Calculated properties

Formula & Symmetry & Case & Functional & Shortest interatomic distance d(Cd–S) at the highest stress for pairs that were neighbours before straining [Å] & d$_{max}$(Cd–S) at peak stress over pairs that are neighbors at zero strain [Å] \\
\hline
cadmium sulfide CdS & F$\bar{4}$3m, No. 216 & pure shear stress on the (111) plane in the [1$\bar{1}$0] direction & r²SCAN & 2.54 & 2.59 \\